DFT results

When melt-quenched amorphous C$_{89}$H$_{11}$ (3.221 g/cm3) is calculated with r2SCAN+rVV10 (remark: a learned potential made the glass; the glass is under strong stress), the harmonic heat capacity (500 K) is 1.23 J/(g K) and the harmonic heat capacity (600 K) is 1.44 J/(g K).